First-principles data

| compound | case | functional | remark | result |
|---|---|---|---|---|
| gaseous BMe2(StBu) | name: (tert-butanethiolato)dimethylborane | G0W0@ωB97X-D3(BJ)//ωB97X-D3(BJ) | not checked against measurements | binding energy of occupied level 14 counted down from the HOMO, degenerate levels counted once 21.9 eV; binding energy of occupied level 15 counted down from the HOMO, degenerate levels counted once 22.2 eV; binding energy of occupied level 16 counted down from the HOMO, degenerate levels counted once 22.5 eV; binding energy of occupied level 17 counted down from the HOMO, degenerate levels counted once 23.0 eV; binding energy of occupied level 18 counted down from the HOMO, degenerate levels counted once 25.9 eV |
| gaseous AlCl3(py) | name: trichloro(pyridine)aluminium | G0W0@ωB97X-D3(BJ)//ωB97X-D3(BJ) | not checked against measurements | binding energy of occupied level 14 counted down from the HOMO, degenerate levels counted once 17.7 eV; binding energy of occupied level 15 counted down from the HOMO, degenerate levels counted once 19.4 eV; binding energy of occupied level 16 counted down from the HOMO, degenerate levels counted once 22.1 eV; binding energy of occupied level 17 counted down from the HOMO, degenerate levels counted once 24.0 eV; binding energy of occupied level 18 counted down from the HOMO, degenerate levels counted once 24.5 eV; binding energy of occupied level 19 counted down from the HOMO, degenerate levels counted once 25.8 eV |
| gaseous GaMe(OMe)2 | name: dimethoxo(methyl)gallium | G0W0@ωB97X-D3(BJ)//ωB97X-D3(BJ) | not checked against measurements | binding energy of occupied level 14 counted down from the HOMO, degenerate levels counted once 26.2 eV; binding energy of occupied level 15 counted down from the HOMO, degenerate levels counted once 30.3 eV |
| gaseous AlMe3(thf) | name: trimethyl(tetrahydrofuran)aluminium | G0W0@ωB97X-D3(BJ)//ωB97X-D3(BJ) | not checked against measurements | binding energy of occupied level 14 counted down from the HOMO, degenerate levels counted once 18.1 eV; binding energy of occupied level 15 counted down from the HOMO, degenerate levels counted once 20.7 eV; binding energy of occupied level 16 counted down from the HOMO, degenerate levels counted once 21.0 eV; binding energy of occupied level 17 counted down from the HOMO, degenerate levels counted once 24.8 eV; binding energy of occupied level 18 counted down from the HOMO, degenerate levels counted once 26.0 eV; binding energy of occupied level 19 counted down from the HOMO, degenerate levels counted once 33.2 eV |
| gaseous InMe2(nPr) | name: dimethyl(propyl)indium | G0W0@ωB97X-D3(BJ)//ωB97X-D3(BJ) | not checked against measurements | binding energy of occupied level 14 counted down from the HOMO, degenerate levels counted once 23.7 eV; binding energy of occupied level 15 counted down from the HOMO, degenerate levels counted once 24.7 eV |
| gaseous SnPhCl3 | name: trichloro(phenyl)tin | G0W0@ωB97X-D3(BJ)//ωB97X-D3(BJ) | not checked against measurements | binding energy of occupied level 14 counted down from the HOMO, degenerate levels counted once 18.0 eV; binding energy of occupied level 15 counted down from the HOMO, degenerate levels counted once 20.2 eV; binding energy of occupied level 16 counted down from the HOMO, degenerate levels counted once 24.1 eV; binding energy of occupied level 17 counted down from the HOMO, degenerate levels counted once 24.7 eV; binding energy of occupied level 18 counted down from the HOMO, degenerate levels counted once 25.5 eV; binding energy of occupied level 19 counted down from the HOMO, degenerate levels counted once 27.0 eV |
| gaseous ZnEt2(NMe3) | name: diethyl(trimethylamine)zinc | G0W0@ωB97X-D3(BJ)//ωB97X-D3(BJ) | not checked against measurements | binding energy of occupied level 14 counted down from the HOMO, degenerate levels counted once 14.6 eV; binding energy of occupied level 15 counted down from the HOMO, degenerate levels counted once 14.7 eV; binding energy of occupied level 16 counted down from the HOMO, degenerate levels counted once 15.2 eV; binding energy of occupied level 17 counted down from the HOMO, degenerate levels counted once 15.3 eV; binding energy of occupied level 18 counted down from the HOMO, degenerate levels counted once 16.6 eV; binding energy of occupied level 19 counted down from the HOMO, degenerate levels counted once 17.0 eV |
| gaseous SiMe3(NHtBu) | name: (tert-butylamino)trimethylsilane | G0W0@ωB97X-D3(BJ)//ωB97X-D3(BJ) | not checked against measurements | binding energy of occupied level 14 counted down from the HOMO, degenerate levels counted once 21.9 eV; binding energy of occupied level 15 counted down from the HOMO, degenerate levels counted once 22.3 eV; binding energy of occupied level 16 counted down from the HOMO, degenerate levels counted once 22.8 eV; binding energy of occupied level 17 counted down from the HOMO, degenerate levels counted once 24.2 eV; binding energy of occupied level 18 counted down from the HOMO, degenerate levels counted once 27.3 eV |